Q: What does r2SCAN give for the (01-15) surface of rhombohedral TiZr3N4 (R-3m, No. 166)?
A: The surface energy is 1.89 J/m2.

Q: What does HSE06 give for Pb3O4 (P42/mbc)?
A: The formation energy is -0.96 eV/atom.
In experiments on it, the formation enthalpy is -733.5 kJ/mol, or -1.086 eV/atom (298 K).

Q: What does r2SCAN give for S at an interstitial site (S_i) in orthorhombic Hf3GeN (Cmcm, No. 63)?
A: The change of the cell's net moment with one S atom added is 0.00 μB.

Task: estimate the r2SCAN result for orthorhombic Cu3CoY4 (Pmm2, No. 25) (remark: the magnetic order is undecided).
Answer: magnetic moment 0.07 μB/atom

Q: What does HSE06 give for scheelite-type ZnCaF4?
A: The magnetic moment is 0.00 μB/atom.

Task: estimate the r2SCAN result for hexagonal Zr5CSb3 (P6_3/mcm, No. 193).
Answer: density 7.70 g/cm³, energy above competing phases -10 meV/atom, cohesive energy 5.72 eV/atom and states at Fermi level 0.69 per eV per atom

Task: estimate the r2SCAN result for triclinic In2TeSe4 (P1, No. 1) (no spin).
Answer: volume 31.7 Å³/atom

Task: estimate the r²SCAN, against HSE06's band edges result for O at an interstitial site (O_i) in cubic SiC2N4 (Pn-3m, No. 224).
Answer: defect's acceptor level, above the valence-band top 2.73 eV and defect's deepest level, from the nearer band edge 2.73 eV

Q: What does r²SCAN+rVV10 give for the (010) surface of monoclinic ZnAg2SiS4 (Pc, No. 7)?
A: The ionization potential is 6.13 eV.

Q: What does r²SCAN+U give for lorenzenite (Ti2Na2Si2O9)?
A: The bulk modulus is 110 GPa.

Task: estimate the r2SCAN result for the (001) surface of YPt7Sb2 (I4/mmm).
Answer: surface energy 0.96 J/m2

Task: estimate the r2SCAN result for the (100) surface of tetragonal Cd2Pt3 (P4/m, No. 83).
Answer: work function 4.59 eV

Q: What does r2SCAN give for tetragonal SnGeSi2 (I-42d, No. 122)?
A: The formation energy is 0.10 eV/atom.

Q: What does r²SCAN+U+rVV10 give for orthorhombic NiLaB3O7 (Cmme, No. 67)?
A: The bulk modulus is 212 GPa.

Q: What does r²SCAN+rVV10 give for orthorhombic AlMnY (Imma, No. 74)?
A: The bulk modulus is 71 GPa.

Q: What does HSE06 give for hexagonal CrBa2SbO6 (P6_3/mmc, No. 194)?
A: The computed band gap is 2.08 eV.

Q: What does r2SCAN give for the (001) surface of tetragonal Cu9SrSi4 (I4/mcm, No. 140) (remark: on (001), next to Cu and Sr)?
A: The energy of H2's fragments side by side in r2SCAN is 0.12 eV.

Q: What does r2SCAN give for the (101) surface of orthorhombic Al3Pt4Ca2 (Cmce, No. 64)?
A: The work function is 4.14 eV.

Q: What does r²SCAN+rVV10 give for orthorhombic SnLi2K2Te4 (Ibam, No. 72)?
A: The computed band gap is 1.32 eV.

Task: estimate the r2SCAN result for double perovskite ZnSr2TeO6 (I4/m, No. 87).
Answer: magnetic moment 0.00 μB/atom

Task: estimate the r2SCAN result for trigonal CdOs2ZrSc2 (P-3m1, No. 164).
Answer: volume 18.1 Å³/atom

Task: estimate the r2SCAN result for triclinic MoNb7Zr8C16 (P-1, No. 2).
Answer: formation energy -0.80 eV/atom

Task: estimate the r2SCAN result for orthorhombic InZnCa (Pnma, No. 62).
Answer: computed band gap 0.00 eV

Q: What does r2SCAN give for the (0001) surface of hexagonal PdRe3 (P6_3/mmc, No. 194)?
A: The work function is 5.32 eV.